With HSE06+D3, we obtain for monoclinic C₁₀H₉BrClNO₂ in P2₁ a mean electron effective mass of 3.25 electron masses.
Calculations on monoclinic C₆H₈N₂O₂ in P2₁/c with rVV10 yield a theoretical smallest direct gap of 2.175 eV.